DFT results

Task: estimate the DFT-r2SCAN result for HfSrTlSbO₆ (space group F-43m).
Answer: net moment 0.0 μB per atom

Q: What does r²SCAN+U give for a neutral O vacancy in SnFe₈Cs₈Si₁₅O₄₈ (space group P1) (O-rich)?
A: The defect formation energy is 2.8 eV.